Computed values

Mo substituting for V (next to 12 V and 2 Zn) in V8Zn [I4/mmm] (1 in 24) was studied in r²SCAN, where its electronic density of states near the Fermi level (within about 0.4 eV) equals 1.183 states/eV per atom.

Within PBEsol, a neutral platinum vacancy defect (Vac(Pt)) (site 4 of 5) in MgHfPt14 [P4/mmm, tetragonal] (32-atom cell) is found to have an electronic density of states near the Fermi level (within about 0.4 eV) of 1.049 states/eV per atom.

Within HSE06, an iridium-for-indium substitution (Ir(In)) in rock-salt InP (6.25% Ir) is found to have an electronic density of states near the Fermi level (within about 0.4 eV) of 0.340 states/eV per atom.

Within HISS, a neutral Ge-on-Al antisite in EuAl2Ge2 [P-3m1] (30-atom cell) is found to have an electronic density of states near the Fermi level (within about 0.4 eV) of 0.110 states/eV per atom, a spin polarisation near the Fermi level of 19.38 %, a total magnetic moment per cell of 42.17 μ_B and a highest spin magnetic moment among all atomic sites of 6.941 μ_B.

A hafnium-for-vanadium substitution (Hf(V)) in Nb2V3Al [R-3m, rhombohedral] (1 in 12) was studied in LDA, where its electronic density of states near the Fermi level (within about 0.4 eV) equals 1.048 states/eV per atom.

Within HSE06, Ta3W2Mo [Cmmm, orthorhombic] is found to have an electronic density of states near the Fermi level (within about 0.4 eV) of 0.640 states/eV per atom.

Within HISS, YSc3CNS2 [C2/m, monoclinic] is found to have an electronic density of states near the Fermi level (within about 0.4 eV) of 0.212 states/eV per atom and an energy of mixing ΔE_mix (reference states: Y4CNS2 and Sc4CNS2, both in space group P2/m) of 44.48 meV/atom.

A mercury-for-aluminum substitution (Hg(Al)) (6-fold site) in Ba3Mg2Al7 [R-3m, rhombohedral] (1 in 28) was studied in r2SCAN+SOC, where its electronic density of states near the Fermi level (within about 0.4 eV) equals 0.432 states/eV per atom.

A gallium-for-zinc substitution (Ga(Zn)) in Pd2AgZn [P4/mmm, tetragonal] (25% Ga) was studied in OFR2, where its electronic density of states near the Fermi level (within about 0.4 eV) equals 0.265 states/eV per atom.

Within r²SCAN, a nitrogen-for-carbon substitution (N(C)) (next to 3 V and 3 Zr) in Zr3V2C5 [C2/m, monoclinic] (1 in 15) is found to have an electronic density of states near the Fermi level (within about 0.4 eV) of 0.357 states/eV per atom.

Y8CN3 [R-3m, rhombohedral] was studied in optB88-vdW, where its electronic density of states near the Fermi level (within about 0.4 eV) equals 0.787 states/eV per atom.

Within HSE06, a bromine-for-boron substitution (Br(B)) in hexagonal MgB2 (1 in 48) is found to have an electronic density of states near the Fermi level (within about 0.4 eV) of 0.146 states/eV per atom.

Within r²SCAN, a neutral germanium vacancy defect (Vac(Ge)) (4-fold site) in Ca2Cu4PtGe3 [P-4m2, tetragonal] (30-atom cell) is found to have an electronic density of states near the Fermi level (within about 0.4 eV) of 0.388 states/eV per atom.

Within PBEsol, NbMoCr3C2 [Cm, monoclinic] is found to have an electronic density of states near the Fermi level (within about 0.4 eV) of 0.681 states/eV per atom, a modulus of rigidity (Hill average) of 139.3 GPa, a polycrystalline Young's modulus (Hill) of 363.2 GPa, a highest Γ-point phonon frequency of the simulation cell of 607.0 1/cm, an energy of mixing ΔE_mix (reference states: Mo2Cr3C2 and Nb2Cr3C2, both in space group C2/m) of 4.195 meV/atom and a Poisson's ratio from the Hill-averaged bulk and shear moduli of 0.303.

A neutral Rh-on-Al antisite (8-fold site) in Rh3CoAl4 [P4/mmm] (32-atom cell) was studied in r²SCAN, where its electronic density of states near the Fermi level (within about 0.4 eV) equals 0.341 states/eV per atom, its spin polarisation near the Fermi level equals 12.24 %, its total magnetic moment per cell equals 3.231 μ_B and its highest spin magnetic moment among all atomic sites equals 0.703 μ_B.

Within r2SCAN+SOC, Sr6Mg2N [Fm-3m, cubic] is found to have an electronic density of states near the Fermi level (within about 0.4 eV) of 0.896 states/eV per atom.

Within r²SCAN, an indium-for-tantalum substitution (In(Ta)) in TaRe3S4Te4 [R3m, rhombohedral] (1 in 4) is found to have an electronic density of states near the Fermi level (within about 0.4 eV) of 0.376 states/eV per atom.

A neutral oxygen vacancy defect (Vac(O)) in Zr6NO [P-31c, trigonal] (32-atom cell) was studied in HSE06, where its electronic density of states near the Fermi level (within about 0.4 eV) equals 0.472 states/eV per atom.

Within r²SCAN, a palladium-for-cobalt substitution (Pd(Co)) in Co2B [I4/mcm, tetragonal] (1 in 16) is found to have an electronic density of states near the Fermi level (within about 0.4 eV) of 0.654 states/eV per atom, a spin polarisation near the Fermi level of -61.85 %, a total magnetic moment per cell of 20.7 μ_B and a highest spin magnetic moment among all atomic sites of 1.552 μ_B.

A tin-for-zinc substitution (Sn(Zn)) in Y2ZnAl [Amm2, orthorhombic] (1 in 6) was studied in LDA, where its electronic density of states near the Fermi level (within about 0.4 eV) equals 1.016 states/eV per atom.

Within HSE03, HfPt2NiSi4 [Pm, monoclinic] is found to have an electronic density of states near the Fermi level (within about 0.4 eV) of 0.273 states/eV per atom.

Within r²SCAN, W substituting for Ta in TaGe2 [P3212] (1 in 9) is found to have an electronic density of states near the Fermi level (within about 0.4 eV) of 0.296 states/eV per atom.

Within r²SCAN, a gold-for-palladium substitution (Au(Pd)) in Rh7Pd [Fm-3m, cubic] (1 in 4) is found to have an electronic density of states near the Fermi level (within about 0.4 eV) of 1.495 states/eV per atom.

I substituting for Te in Ti2Te3 [R-3] (1 in 18) was studied in vdW-DF3-opt2, where its electronic density of states near the Fermi level (within about 0.4 eV) equals 0.834 states/eV per atom.

CaNi2O5 [Pmmn, orthorhombic] was studied in MS-PBEl, where its electronic density of states near the Fermi level (within about 0.4 eV) equals 0.175 states/eV per atom, its spin polarisation near the Fermi level equals 54.83 % and its highest spin magnetic moment among all atomic sites equals 0.821 μ_B.

Ca2PdZn4Si3 [P-4m2, tetragonal] was studied in r2SCAN+SOC, where its electronic density of states near the Fermi level (within about 0.4 eV) equals 0.291 states/eV per atom.

Fe substituting for V in lacunar spinel V4GaSe8 [F-43m] (6.25% Fe) was studied in LDA, where its electronic density of states near the Fermi level (within about 0.4 eV) equals 0.688 states/eV per atom, its spin polarisation near the Fermi level equals -3.57 %, its total magnetic moment per cell equals 3.624 μ_B and its highest spin magnetic moment among all atomic sites equals 0.695 μ_B.

A calcium-for-magnesium substitution (Ca(Mg)) in Mg3Ir2CuIn3 [P-62m, hexagonal] (1 in 9) was studied in HSE03, where its electronic density of states near the Fermi level (within about 0.4 eV) equals 0.365 states/eV per atom.

Within r²SCAN, Ca4La2As3O2 [I4/mmm] is found to have an electronic density of states near the Fermi level (within about 0.4 eV) of 0.250 states/eV per atom.

Within rVV10, a neutral selenium vacancy defect (Vac(Se)) (site 2 of 7) in Hf3TiSSe7 [P3m1, trigonal] (36-atom cell) is found to have an electronic density of states near the Fermi level (within about 0.4 eV) of 0.401 states/eV per atom.

Pd5CuSe8 [I-4m2, tetragonal] was studied in HSE06, where its electronic density of states near the Fermi level (within about 0.4 eV) equals 0.355 states/eV per atom.

A neutral zinc antisite on the silver site (Zn(Ag)) in BaAgZn2 [R3m, rhombohedral] (32-atom cell) was studied in optB88-vdW, where its electronic density of states near the Fermi level (within about 0.4 eV) equals 0.613 states/eV per atom.